First-principles data

crystal	symmetry	system	theory	remark	highest phonon wavenumber at q = 0 (without LO–TO splitting) [cm⁻¹]
rhombohedral Sc2In2S	R-3m, #166	-	r2SCAN	without LO-TO splitting	359
trigonal Sr2TeI2	P-3m1, #164	+1% equibiaxial strain in (0001)	HSE06+D3	without LO-TO splitting	148